Crystal  Case  Theory  Remark  Result
amorphous HfO2 with 6.7×10¹⁴ OH/cm²  tetrakis(dimethylamido)hafnium adsorbed on a full inhibitor layer of benzotriazole (bound by benzotriazole + OH* → C6H4N3* + H2O; 4.2 per nm²), less one molecule per cell,, 1.19 nm² of surface per supercell  transition-state theory on rev-vdW-DF2//r²SCAN+rVV10  not checked against measurements; one patch of a glass that a learned potential made; with estimated vibrations  log10 of the rate constant of molecular desorption in s⁻¹ (150 °C) 12.2
clean (10-10) facet of Ru  full inhibitor layer of butanethiol (bound by BuSH → C4H9S* + ½ H2), 0.92 nm² periodic slab, molecular surface concentration 6.5 nm⁻²  rev-vdW-DF2//r²SCAN+rVV10  r2SCAN+rVV10 missed its lab check on layers' densities and losses; its electronic state is in doubt  mean reaction energy per molecule -2.05 eV
clean (111) facet of Cu  reaction [C4H7O2]* + Ru(tmm)(CO)3 → [C4H7O2]Ru(tmm)(CO)2* + CO (Ru(tmm)(CO)3 = tricarbonyl(trimethylenemethane)ruthenium) at a full inhibitor layer of butanoic acid (bound by nPrCOOH → C4H7O2* + ½ H2; 6.1 per nm²), less one molecule per cell,, at a gas pressure of 10 Pa, in a 1.48 nm² simulation cell  transition-state theory on r²SCAN+rVV10  not checked against measurements; an unconfirmed saddle; with estimated vibrations  Arrhenius activation energy of the reaction from the adsorbed state (250 °C) 2.35 eV; log10 of the prefactor of the reaction from the adsorbed state in s⁻¹ (250 °C) 12.6; log10 of the rate constant of the reaction from the adsorbed state in s⁻¹ (250 °C) -10.1; log10 of the reverse rate constant in s⁻¹ (250 °C) 6.6; log10 of the reaction probability per collision (250 °C) -24.0
clean (110) facet of Mo  MoCl5 adsorbed on a full inhibitor layer of octylphosphonic acid (bound by OctPO3H2 → PC8H18O3* + ½ H2; 5.9 per nm²), at a gas pressure of 10 Pa, in a 1.54 nm² simulation cell  transition-state theory on r²SCAN+rVV10  not checked against measurements; the adsorbed precursor is ionized, so this holds only at about one per cell; with estimated vibrations  log10 of the equilibrium fractional coverage by the intact molecule, ignoring reactions (400 °C) -4.4
bare TiN(100)  reaction Mo(MeCp)(CO)2(NO) → O* + C8H7MoNO2* (Mo(MeCp)(CO)2(NO) = dicarbonyl(methylcyclopentadienyl)(nitrosyl)molybdenum) at a full inhibitor layer of aniline (bound by aniline → C6H6N* + ½ H2; 4.5 per nm²), less one molecule per cell,, 1.78 nm² cell  r²SCAN+rVV10  -  reacting N-O distance at the transition state 1.80 Å; reacting N-Ti distance at the transition state 1.91 Å; reacting O-Ti distance at the transition state 1.93 Å
clean (110) facet of W  reaction TaCl5 → TaCl4* + Cl* at a full inhibitor layer of butanethiol (bound by BuSH → C4H9S* + ½ H2; 6.1 per nm²), less one molecule per cell,, 1.48 nm² of surface per supercell  rev-vdW-DF2//r²SCAN+rVV10  not checked against measurements; the inhibitors move aside, over an unknown barrier; the reference layer relaxed to a lower form  reaction energy (from the separated reactants to the adsorbed products) -0.84 eV
Si(100)-(2×1), with one NH2 and one H on each dimer, and every NH2 on the same side of the row  reaction Si-H* + Ru(EtCp)2 → Si-Ru(EtCp)* + EtCpH (Ru(EtCp)2 = bis(ethylcyclopentadienyl)ruthenium) at a full inhibitor layer of butanethiol (bound by BuSH + NH2* → C4H9S* + NH3; 3.4 per nm²), less one molecule per cell,, 1.18 nm² cell  HSE06-D3(BJ)//r²SCAN+rVV10  not checked against measurements; a spectator ligand has slipped on or left its metal; an unconfirmed saddle; crowded by its periodic images  activation barrier (from the adsorbed state) 2.53 eV
amorphous SiO2 surface with an OH density of 4.1 nm⁻² and chemisorbed O-MoH(C5H5)2* formed when MoCp2H2 reacts at O-H* and releases H2  reaction MoH(C5H5)2* + H2 → MoH2(C5H5)2* + H* (with that H on an atom that held the fragment, and then MoC10H12 leaves to the gas), at a gas pressure of 10 Pa, in a 1.45 nm² simulation cell  transition-state theory on rev-vdW-DF2//r²SCAN+rVV10  not checked against measurements; an approximate top, which may be no true saddle; one patch of a glass that a learned potential made; the precursor's own reaction is doubtful; the slab has a lower form  Arrhenius activation energy of the reaction from the adsorbed state (250 °C) 1.21 eV; log10 of the rate constant of the reaction from the adsorbed state in s⁻¹ (250 °C) 0.0; log10 of the reverse rate constant in s⁻¹ (250 °C) 2.1; log10 of the reaction probability per collision (250 °C) -12.7
a-Si3N4 slab terminated by NH2 (4.3 nm⁻²) and NH (4.3 nm⁻²)  HfCl4 adsorbed on a full inhibitor layer of phenol (bound by phenol → C6H5O* + H*; 1.7 per nm²), at a gas pressure of 10 Pa, in a 1.16 nm² simulation cell  transition-state theory on r²SCAN+rVV10  not checked against measurements; one patch of a glass that a learned potential made; the slab has a lower form; with estimated vibrations  log10 of the equilibrium fractional coverage by the intact molecule, ignoring reactions (250 °C) 0.0
amorphous Ta2O5 with 4.7×10¹⁴ OH/cm²  reaction Ru(cymene)(chd) → Ru(cymene)* + chd (Ru(cymene)(chd) = (1,3-cyclohexadiene)(p-cymene)ruthenium), 1.27 nm² of surface per supercell  r²SCAN+rVV10  this method missed its lab check on barriers; a lower path may exist; one patch of a glass that a learned potential made; the slab has a lower form  activation barrier (from the adsorbed state) 2.44 eV; transition-state energy (relative to the separated reactants) 0.94 eV
amorphous MoO3 with 4.1 OH per nm² (a model of molybdenum's native oxide)  reaction O-[C4H12NSi]* + MoCl5 → O-MoCl4* + [C4H12NSi]Cl at a full inhibitor layer of bis(dimethylamino)dimethylsilane (bound by SiMe2(NMe2)2 + H* → SiC4H12N* + C2H7N; 2.0 per nm²), 1.46 nm² cell, gas at 10 Pa  transition-state theory on optB88-vdW//r²SCAN+rVV10  not checked against measurements; a structure isn't fully relaxed; one patch of a glass that a learned potential made; with estimated vibrations  log10 of the net rate per site in s⁻¹, ignoring competing reactions (250 °C) -1.1; log10 of the net rate per site in s⁻¹, ignoring competing reactions (400 °C) -1.1; log10 of the net rate per site in s⁻¹, ignoring competing reactions (550 °C) -1.1